DFT results

SOGGA predicts that monoclinic strontium magnesium bromide (Sr$_{2}$MgBr$_{6}$) (C2/m) has a ⟨ε$_{∞}$⟩ of 3.717 and a zero-frequency electronic refractive index (directional average) of 1.928.
DFT-PBEsol gives tetragonal CdTl$_{2}$SiS$_{4}$ (I-42m) (remark: doubtful) a ⟨ε$_{∞}$⟩ of 7.986 and a zero-frequency electronic refractive index (directional average) of 2.826.
DFT-PBEsol predicts that monoclinic Pb$_{4}$Ca$_{2}$Se$_{3}$S$_{3}$ (P2/m) (remark: doubtful) has a ⟨ε$_{∞}$⟩ of 10.65 and a zero-frequency electronic refractive index (directional average) of 3.264.
DFT-PBEsol predicts that SrCu2S2 (I4/mmm) (remark: doubtful) has a ⟨ε$_{∞}$⟩ of 9.576 and a zero-frequency electronic refractive index (directional average) of 3.095.
DFT-PBEsol gives cubic Li-Nb-Ru-Pb compound LiNbRuPb (F-43m) (remark: doubtful) a ⟨ε$_{∞}$⟩ of 27.91 and a zero-frequency electronic refractive index (directional average) of 5.283.
DFT-PBEsol predicts that Ba2BiAsO6 (Fm-3m) has a ⟨ε$_{∞}$⟩ of 5.859, a zero-frequency electronic refractive index (directional average) of 2.421 and a double refraction (n$_{e}$ − n$_{o}$) of 0.000.
DFT-PBEsol predicts that orthorhombic gallium aluminum arsenide (GaAl$_{5}$As$_{6}$) (Pmm2) (at 2 GPa) (remark: doubtful) has a ⟨ε$_{∞}$⟩ of 9.980 and a zero-frequency electronic refractive index (directional average) of 3.159.
N12 gives tetragonal Au$_{2}$MgSiS$_{4}$ (I-42m) (remark: doubtful) a ⟨ε$_{∞}$⟩ of 7.174 and a zero-frequency electronic refractive index (directional average) of 2.678.
In the lab, MgF2 (P42/mnm) shows an electronic permittivity of 1.9 (rutile), a refractive index of 1.39 (at 500 nm, wavelength approximate) and a size of the birefringence of 0.012 (single crystal, at 589.3 nm). r2SCAN+D3(BJ)-ATM predicts that rutile magnesium fluoride (P4$_{2}$/mnm) has a ⟨ε$_{∞}$⟩ of 1.952, a zero-frequency electronic refractive index (directional average) of 1.397 and a double refraction (n$_{e}$ − n$_{o}$) of 0.013.
DFT (r2SCAN) predicts that NaLiHgTe2 (I-4m2) (remark: doubtful) has a ⟨ε$_{∞}$⟩ of 7.842 and a zero-frequency electronic refractive index (directional average) of 2.800.
DFT-PBEsol predicts that hexagonal PbMgSSe (P-6m2) (-0.8% biaxial strain in the (0001) plane) (remark: doubtful) has a ⟨ε$_{∞}$⟩ of 10.61 and a zero-frequency electronic refractive index (directional average) of 3.257.
DFT-PBEsol predicts that hexagonal scandium lithium oxide (ScLiO$_{2}$) (P6$_{3}$/mmc) has a ⟨ε$_{∞}$⟩ of 3.769, a zero-frequency electronic refractive index (directional average) of 1.941 and a double refraction (n$_{e}$ − n$_{o}$) of -0.296.
DFT-PBEsol predicts that tetragonal AuBSe$_{2}$ (I-42d) (remark: doubtful) has a ⟨ε$_{∞}$⟩ of 13.43 and a zero-frequency electronic refractive index (directional average) of 3.665.
When HfO2 (phase not stated) is measured, the electronic permittivity is 4 (from refractive index squared) and the refractive index is 1.95 (infrared). DFT-PBEsol predicts that rutile HfO2 (P42/mnm) has a ⟨ε$_{∞}$⟩ of 4.723, a zero-frequency electronic refractive index (directional average) of 2.173 and a double refraction (n$_{e}$ − n$_{o}$) of 0.134.
DFT-PBEsol gives trigonal Nb$_{2}$Li$_{2}$Se$_{3}$S (P3m1) (remark: doubtful) a ⟨ε$_{∞}$⟩ of 12.95 and a zero-frequency electronic refractive index (directional average) of 3.599.
DFT-PBEsol predicts that Cs2Rb2Mg4Sb3As (I4mm) (remark: doubtful) has a ⟨ε$_{∞}$⟩ of 7.729 and a zero-frequency electronic refractive index (directional average) of 2.780.
Experiment gives unstrained ZnSe (F-43m) a refractive index of 2.43 (below the gap). Experiment gives unstrained ZnSe (phase not stated) an electronic permittivity of 5.9 (optical dielectric constant). DFT-PBEsol gives ZnSe (P63mc) (-0.8% uniaxial strain along [11-20]) (remark: doubtful) a ⟨ε$_{∞}$⟩ of 7.402 and a zero-frequency electronic refractive index (directional average) of 2.721.
DFT (LDA) predicts that trigonal sodium iridium sulfide (NaIrS$_{2}$) (P-3m1) (remark: doubtful) has a ⟨ε$_{∞}$⟩ of 10.31 and a zero-frequency electronic refractive index (directional average) of 3.212.
r2SCAN+D4 predicts that orthorhombic sodium monouranate (Pbam) (+1.5% shear strain between [010] and [100]) has a ⟨ε$_{∞}$⟩ of 3.578 and a zero-frequency electronic refractive index (directional average) of 1.891.
DFT-PBEsol gives tetragonal Cd$_{5}$OS$_{4}$ (I-4m2) (remark: doubtful) a ⟨ε$_{∞}$⟩ of 7.884 and a zero-frequency electronic refractive index (directional average) of 2.808.
DFT-PBEsol gives tetragonal rubidium potassium phosphide (RbKP$_{6}$) (I422) (remark: doubtful) a ⟨ε$_{∞}$⟩ of 6.237 and a zero-frequency electronic refractive index (directional average) of 2.497.
DFT-PBEsol gives hexagonal cesium scandium telluride (CsScTe$_{2}$) (P6$_{3}$/mmc) (remark: doubtful) a ⟨ε$_{∞}$⟩ of 8.537 and a zero-frequency electronic refractive index (directional average) of 2.922.
HLE16 predicts that Sr2LuBiO6 (C2/m) has a ⟨ε$_{∞}$⟩ of 4.036 and a zero-frequency electronic refractive index (directional average) of 2.009.
DFT-PBEsol predicts that TiSiO4 (Pmmm) (remark: doubtful) has a ⟨ε$_{∞}$⟩ of 5.810 and a zero-frequency electronic refractive index (directional average) of 2.410.
DFT-PBEsol gives RbCuF6 (R-3) (remark: doubtful) a ⟨ε$_{∞}$⟩ of 3.392 and a zero-frequency electronic refractive index (directional average) of 1.842.
AK13 gives cubic francium potassium gallium chloride (Fr$_{2}$KGaCl$_{6}$) (Fm-3m) a ⟨ε$_{∞}$⟩ of 2.401, an onset of the high-absorption region (α ≥ 10/μm) of 5.137 eV, a reflectivity R(λ = 589 nm) of 5.430 %, a real part of the complex refractive index at 589 nm of 1.608, an imaginary refractive index (589 nm) of 0.000 and a real part of the complex refractive index at 193 nm of 1.893.
DFT-PBEsol gives trigonal AlBaGeH (P3m1) (+1.5% uniaxial strain along [0001]) (remark: doubtful) a ⟨ε$_{∞}$⟩ of 15.10 and a zero-frequency electronic refractive index (directional average) of 3.885.
AK13 gives tetragonal potassium uranate (I4/mmm) (+2% biaxial strain in the (100) plane) a ⟨ε$_{∞}$⟩ of 3.463 and a zero-frequency electronic refractive index (directional average) of 1.861.
PBEsol+U predicts that tetragonal Cs₂USe₄ (I4/mmm) (remark: doubtful) has a ⟨ε$_{∞}$⟩ of 8.636 and a zero-frequency electronic refractive index (directional average) of 2.939.
When KTa0.5Nb0.5O3 (alloy) is measured, the refractive index is 2.275 (film, at 488 nm). r2SCAN+D3(BJ)-ATM gives monoclinic potassium tantalum niobium oxide (K$_{2}$TaNbO$_{6}$) (Cm) (-1% uniaxial strain along [001]) a ⟨ε$_{∞}$⟩ of 4.856 and a zero-frequency electronic refractive index (directional average) of 2.204.
DFT-PBEsol predicts that Sr2PbSb2 (Cmc21) (remark: doubtful) has a ⟨ε$_{∞}$⟩ of 18.25 and a zero-frequency electronic refractive index (directional average) of 4.272.
DFT-PBEsol gives trigonal potassium thallium zinc phosphide (KTlZn$_{2}$P$_{2}$) (P-3m1) (remark: doubtful) a ⟨ε$_{∞}$⟩ of 11.73 and a zero-frequency electronic refractive index (directional average) of 3.425.